DFT results

Formula & Space group & Case & Functional & Remark & Result \\
\hline
Cu2SnTe3 & Cm & - & r²SCAN & - & lattice constant a 7.482 Å; lattice constant b 12.99 Å; lattice constant c 4.363 Å \\
GeNTi$_{2}$ & R$\bar{3}$m & neutral Ge monovacancy, 28-atom supercell, referenced to the pure elements & PET-OMAD-S (machine-learned potential) & - & formation energy 1.89 eV \\
TaMo & - & (001) film, about 11 Å thick ({110} on the underlying cubic axes), with Ti for the outermost Ta & GGA-PBEsol & - & work function 4.58 eV \\
B$_{3}$Si & C2/m & Zn incorporated on the B sublattice (site 4 of 4), substituted fraction x = 1/48 & HSE & - & net spin moment of the cell 1 μB; largest spin moment on one atom 0.181 μB \\
GeSi$_{7}$Ti$_{6}$Zr$_{2}$ & Cm & neutral Zr on the Ti site (site 5 of 5), 32 atoms/cell & r²SCAN & - & mean outward shift of the defect site's first shell of neighbours 0.048 Å; largest shift of a host atom 0.062 Å \\
YIr$_{4}$B$_{4}$ (yttrium iridium boride) & P4$_{2}$/n & S incorporated on the B sublattice, substituted fraction x = 1/16 & HSE & doubtful: it includes the strain energy of another functional's geometry & substitution energy 1.24 eV \\
Ga6PAs4Sb & Pm & neutral Sb-on-As antisite (site 4 of 4), 24-atom cell & LDA (VWN) & - & theoretical gap between filled and empty levels 0.000 eV \\
As$_{4}$GaIn$_{7}$P$_{4}$ & Pmm2 & neutral O interstitial, 32-atom supercell, referenced to the pure elements & r²SCAN & - & formation energy -1.38 eV \\